Calculated properties

compound; symmetry; functional; formation energy per atom [eV/atom]
orthorhombic Ga3AlSb3N; Pmm2, orthorhombic; WC; -0.1
orthorhombic TiV3C4 (titanium vanadium carbide); Pmm2, orthorhombic; PET-OMat-S (machine-learned potential); 0.0
Zr2V3Mn; R-3m; RPA@r²SCAN; -0.1
cubic intermetallic MgLu2Ag; Fm-3m, cubic; PET-OMat-S (machine-learned potential); -0.1